In2O3 (space group Ia-3, no. 206), bixbyite-type, (011)[11-1] shear, remaining stresses relaxed / r²SCAN (remark: not checked against measurements; earlier instabilities weren't tested) / engineering shear strain at the peak stress: 24.5 %
VN (space group Fm-3m), in shear on (001) along [110], other stresses relaxed / PBEsol (remark: not checked against measurements; in r2SCAN the structure is unstable, or nearly so, even before it's strained; earlier instabilities weren't tested) / engineering shear strain at the peak stress: 38.5 %
Be (space group P63/mmc), in shear on (0001) along [2-1-10], other stresses relaxed / PBEsol (remark: not checked against measurements) / engineering shear strain at the peak stress: 17.5 %
Al3Nb (space group I4/mmm, no. 139), tI8 D0₂₂, shear loading on (001) toward [110], all other stresses relaxed / PBEsol (remark: not checked against measurements; in r2SCAN an instability sets in before the peak) / engineering shear strain at the peak stress: 24.5 %
CuI (space group F-43m, no. 216), (111)[1-10] shear loading, all other σij = 0 / RPBE (remark: not checked against measurements; another distortion may set in much earlier) / engineering shear strain at the peak stress: 29.8 %
Hf (space group P63/mmc), in shear on (0001) along [1-100], other stresses relaxed / PBEsol (remark: not checked against measurements) / engineering shear strain at the peak stress: 15.8 %
AlN (space group F-43m), in shear on (111) along [1-10], other stresses relaxed / r²SCAN (remark: not checked against measurements) / engineering shear strain at the peak stress: 30.2 %
CuZn (space group Pm-3m), in shear on (110) along [1-11], other stresses relaxed / PBEsol (remark: not checked against measurements; so low a stress is rough, and there may be a later peak) / engineering shear strain at the peak stress: 4.9 %
CaO (space group Fm-3m), in shear on (111) along [11-2], other stresses relaxed / PBEsol (remark: not checked against measurements; in r2SCAN an instability sets in before the peak) / engineering shear strain at the peak stress: 42 %